Calculated properties

1. Ag<sub>2</sub>HgSiS<sub>4</sub> (Pmn2<sub>1</sub>, #31): MACE-MPA-0 (machine-learned potential) shear modulus (Hill average) 14.24 GPa, Young's modulus (Hill average) 39.01 GPa, Poisson's ratio (Hill average) 0.370, longitudinal speed of sound in a polycrystal 3.666 km/s, transverse speed of sound in a polycrystal 1.666 km/s, elastic Debye temperature 196.2 K
2. Zr<sub>2</sub>Rh<sub>4</sub>FeNi (Cmmm, #65): MACE-MPA-0 (machine-learned potential) shear modulus (Hill average) 77.08 GPa, Young's modulus (Hill average) 203.2 GPa, Poisson's ratio (Hill average) 0.318, longitudinal speed of sound in a polycrystal 5.485 km/s, transverse speed of sound in a polycrystal 2.831 km/s, elastic Debye temperature 380.2 K
3. GdO<sub>2</sub> (C2/m, #12): SevenNet-l3i5 (machine-learned potential) shear modulus (Hill average) 44.39 GPa, Young's modulus (Hill average) 119.0 GPa, Poisson's ratio (Hill average) 0.341, longitudinal speed of sound in a polycrystal 4.913 km/s, transverse speed of sound in a polycrystal 2.416 km/s, elastic Debye temperature 337.0 K
4. CoAsO4 (C2/m): r2SCAN+rVV10 shear modulus (Hill average) 63.32 GPa, Young's modulus (Hill average) 154.6 GPa, energy relative to the P2/m structure -1.44 meV/atom, Poisson's ratio (Hill average) 0.221